GGA-PBEsol run on ordered Mg0.75Cd0.25O (Cmmm) finished: lowest zone-center optical phonon frequency (negative if imaginary) = 148.1 cm⁻¹, ε_∞ (isotropic average) = 3.862, directionally averaged long-wavelength refractive index = 1.965
SevenNet-l3i5 (machine-learned potential) run on HfZr2C3 (P3m1), -1.6% biaxial strain in the (0001) plane finished: lowest zone-center optical phonon frequency (negative if imaginary) = 67.34 cm⁻¹
GGA-PBEsol run on Al4As5P3Sb4 (Cm) finished: lowest zone-center optical phonon frequency (negative if imaginary) = 18.25 cm⁻¹
PET-OMat-S (machine-learned potential) run on LaMg2Zn3 (P6/mmm) finished: lowest zone-center optical phonon frequency (negative if imaginary) = 42.35 cm⁻¹
HSE run on SiGe (Amm2), on the lattice of SiSn finished: lowest zone-center optical phonon frequency (negative if imaginary) = 87.30 cm⁻¹
GGA-PBEsol run on In3Ga2P4As (Imm2), -1% biaxial strain in the (001) plane finished: lowest zone-center optical phonon frequency (negative if imaginary) = 48.01 cm⁻¹
SevenNet-l3i5 (machine-learned potential) run on Au3Hg2In3Te8 (P-4) finished: lowest zone-center optical phonon frequency (negative if imaginary) = 14.37 cm⁻¹
HSE run on Cd3Mg2S3Se2 (R3m), +3% (0001) biaxial strain, out-of-plane dimension fixed finished: lowest zone-center optical phonon frequency (negative if imaginary) = 31.52 cm⁻¹
PET-OMAD-S (machine-learned potential) run on Rb2SiTe4Zn (I-42m) finished: lowest zone-center optical phonon frequency (negative if imaginary) = 44.11 cm⁻¹
r²SCAN run on AlCdPSe (R3m) finished: lowest zone-center optical phonon frequency (negative if imaginary) = 64.86 cm⁻¹
CHGNet 0.3.0 (machine-learned potential) run on NiO3Pt (R-3) finished: lowest zone-center optical phonon frequency (negative if imaginary) = 123.3 cm⁻¹
PET-OMat-S (machine-learned potential) run on Hf3Ir6LiMg2 (Immm) finished: lowest zone-center optical phonon frequency (negative if imaginary) = 75.36 cm⁻¹
HSE run on NbIrCo (P63/mmc) finished: lowest zone-center optical phonon frequency (negative if imaginary) = 123.8 cm⁻¹
GGA-PBEsol run on MgRhRuTi (F-43m) finished: lowest zone-center optical phonon frequency (negative if imaginary) = 182.7 cm⁻¹, EPC constant λ = 0.306, mean free path of electrons at 300 K = 8.328 nm
r²SCAN run on C40 vanadium disilicide (P6222), (11-20) plane strained biaxially by +2% finished: lowest zone-center optical phonon frequency (negative if imaginary) = 158.4 cm⁻¹
WC run on RbMgCl3 (Pm-3m), +0.5% biaxial strain in the (110) plane finished: lowest zone-center optical phonon frequency (negative if imaginary) = 58.32 cm⁻¹